MnPt3Cu (Cmcm)
functional: SevenNet-l3i5 (machine-learned potential)
remark: not the ground state; without LO-TO splitting
highest phonon wavenumber at q = 0 (without LO–TO splitting): 301 1/cm

intermetallic HfZrRuCo (F-43m)
functional: PBEsol
formation energy: -0.50 eV per atom

FeBaO6I (P312)
functional: r2SCAN
remark: not the ground state
CBM effective mass: 1.13 m₀

lutetium scandium hafnium oxide (LuScHfO5) (Cmc2_1), substitutional vanadium on the hafnium site, 1 in every 4 substituted
functional: HSE06
cell parameter a: 3.940 Å
unit-cell parameter b: 10.47 Å
lattice constant c: 10.73 Å
mean dopant-site bond length (CN = 6): 1.993 Å
change in average atomic volume: -2.085 %

hafnium gallium antimonide (Hf6GaSb2) (P-62m), (10-10) surface plane, film thickness 6.5 Å
functional: r2SCAN
work function Φ: 3.97 eV

intermetallic FeCoNi (Pnma)
functional: MEAM (force field)
lowest zone-center optical phonon frequency (negative if imaginary): 116.6 1/cm

ordered Mg0.4Cd0.6S (R3m), point defect Li_Mg (site 1 of 2), 1 in every 8 substituted
functional: HSE06
calculated largest gap near EF: 2.691 eV
calculated E_gap (HOMO-LUMO): 0.000 eV

NbTaCAs (P6_3mc), point defect Ti_Ta, 1 in every 8 substituted
functional: r2SCAN
DOS within ~0.4 eV of EF: 0.311 states/eV per atom

lithium iron aluminum oxide (LiFeAl2O6) (C2/m)
functional: PBEsol
remark: not the ground state
formation energy: -2.20 eV per atom

Ti3Sn (Pm-3m)
functional: TPSS
DOS within ~0.4 eV of EF: 1.494 states/eV per atom

intermetallic Ba4CaInAl5 (P-6m2), point defect Si_Al (4-fold site), 1 in every 20 substituted
functional: HSE06
substitutional energy: -0.12 eV

intermetallic Au2Cu2SnBi(100) slab (I4mm), film thickness 8.4 Å
functional: HSE06
calculated VBM–CBM gap: 0.00 eV

magnesium iridium germanide (MgIrGe) (P4/nmm), (100) surface plane, film thickness 12.2 Å
functional: HSE06
remark: doubtful: it includes the strain energy of another functional's geometry
γ_surf: 1.39 J/m2

Y3NiZn2Al3 (P-62m), neutral Y vacancy, 27-atom cell
functional: r2SCAN
average outward relaxation of the first-neighbor shell around the defect: -0.057 Å
maximum host-atom displacement: 0.156 Å

Mg2GeO4 (Fd-3m), Si substituting for Ge, 1 in 8
functional: HSE06
remark: doubtful: it includes the strain energy of another functional's geometry
substitutional energy: -3.10 eV

VTaNbC3 (P3m1)
functional: HSE06
second-order elastic constant C33: 608.5 GPa
second-order elastic constant C44: 260.3 GPa
VRH Poisson's ratio: 0.217